Computed values

Calculations on one impact of a neutral 25 eV Ar atom on α-cristobalite SiO2(101) with 4.9 Si–H per nm² (normal incidence, b(H) = 0.66 Å and b(Si) = 1.16 Å, with H 0.8 Å above and Si 0.5 Å below the top, Ts = 0 K) with r2SCAN molecular dynamics (remark: not checked against measurements; one trajectory, not a mean) yield an angle of emergence of the backscattered Ar from the normal of 41 ° and a θ_scat of reflected Ar (measured from the incident direction) of 139 °. With r2SCAN molecular dynamics, we obtain for one impact of a neutral 25 eV Ar atom on β-phase Si3N4(0001) with NH2 at 6.0 and NH at 6.0 per nm², following replacement of 4.0 NH2 per nm² with Cl (incident along the normal, aimed at a point 0.1 Å from the highest Si atom, on a line that passes 0.53 Å from H 0.8 Å above the top and 0.93 Å from N at the top, slab at 0 K) (remark: not checked against measurements; one trajectory, not a mean) an angle of emergence of the backscattered Ar from the normal of 21 ° and a θ_scat of reflected Ar (measured from the incident direction) of 159 °.